{"compound": "4H-silicon carbide", "space_group": "P63mc", "system": "F_{C}–Mg_{Si}, 4H polytype, charge 0, spin 1/2, on the hexagonal site of C and the quasi-cubic site of Si, about C1 symmetry, nucleus: Si with 4 C at 1.87 to 1.90 Å, 3.11 Å from the atom with the most spin", "method": "r2SCAN on HSE06 geometries", "remark": "this charge is never the stable one", "net spin on the atom (in its Voronoi cell) [electrons]": 0.008}
{"compound": "A-lanthana", "system": "F_{O}–Va_{O}, charge -3, spin 1, on the O site with 6 La at a mean 2.73 Å and the O site with 4 La at a mean 2.39 Å, about C1 symmetry, nucleus: O with 4 La at 2.36 to 2.45 Å, 5.97 Å from the atom with the most spin", "method": "r2SCAN on HSE06 geometries", "remark": "the ground state is unsure", "net spin on the atom (in its Voronoi cell) [electrons]": 0.006}
{"compound": "monoclinic hafnia", "system": "S_{O}–Sn_{Hf}, charge -1, spin 1/2, on the O site with 3 Hf at a mean 2.08 Å, about C1 symmetry, nucleus: Hf with 7 O at 2.06 to 2.20 Å, 3.88 Å from the atom with the most spin", "method": "HSE06", "remark": "this charge is never the stable one", "net spin on the atom (in its Voronoi cell) [electrons]": 0.009, "net p spin on the atom (in its PAW sphere) [electrons]": 0.001, "net d spin on the atom (in its PAW sphere) [electrons]": 0.008}
{"compound": "HZO (HfZrO4)", "space_group": "Pc", "system": "Mn_{Hf}, polar orthorhombic phase, Hf and Zr in alternate (001) planes, charge -2, spin 5/2, about C1 symmetry, nucleus: Zr with 7 O at 2.06 to 2.26 Å, 3.43 Å from the atom with the most spin", "method": "DD-PBE0 on HSE06 geometries", "net spin on the atom (in its Voronoi cell) [electrons]": 0.002}
{"compound": "beta-Si3N4", "space_group": "P63/m", "system": "Mg on Si's site next to P on Si's site, charge +1, spin 1, about C1 symmetry, nucleus: P with 4 N at 1.57 to 1.69 Å, part of the defect, 3.58 Å from the atom with the most spin", "method": "r2SCAN on HSE06 geometries", "net spin on the atom (in its Voronoi cell) [electrons]": 0.001}
{"compound": "diamond cubic silicon", "space_group": "Fd-3m", "system": "Va_{Si}–Li_{i}, charge +1, spin 1, about C3v symmetry, nucleus: Si with 4 Si at 2.36 to 2.37 Å, 3.69 Å from the atom with the most spin, mean of 3 alike", "method": "r2SCAN on HSE06 geometries", "net spin on the atom (in its Voronoi cell) [electrons]": 0.036}
{"compound": "monoclinic zirconium dioxide", "space_group": "P21/c", "system": "Si_{Zr}–O_{i}, charge -1, spin 1/2, about C1 symmetry, nucleus: Si with 4 O at 1.63 to 1.65 Å, part of the defect, 1.63 Å from the atom with the most spin", "method": "PBEsol on HSE06 geometries", "remark": "this charge is never the stable one", "net spin on the atom (in its Voronoi cell) [electrons]": 0.015}
{"compound": "zinc-blende gallium phosphide", "system": "Va_{Ga}–H_{i}, charge 0, spin 1, about C3v symmetry, nucleus: P with 4 Ga at 2.36 to 2.38 Å, 3.91 Å from the atom with the most spin, mean of 6 alike", "method": "HSE06", "net spin on the atom (in its Voronoi cell) [electrons]": 0.041, "net s spin on the atom (in its PAW sphere) [electrons]": 0.002, "net p spin on the atom (in its PAW sphere) [electrons]": 0.026}
{"compound": "cubic diamond (carbon)", "system": "Zn_{C}, charge -1, spin 1/2, about C3v symmetry, nucleus: C with 3 C at 1.49 Å and 1 Zn at 1.85 Å, with the most spin", "method": "r2SCAN on HSE06 geometries", "net spin on the atom (in its Voronoi cell) [electrons]": 0.405}